gold monosulfide in P6₃/mmc, hexagonal by PBEsol+D3(BJ) → DOS near EF (about ±0.2 eV) 0.639 states/eV per atom, average electron speed at the Fermi level 5.160 10⁵ m/s, energy per atom referenced to the P21/c structure 257.9 meV atom⁻¹
Ni₃B₂ in P4/mbm, tetragonal, P = 6 GPa by HSE → DOS near EF (about ±0.2 eV) 0.347 states/eV per atom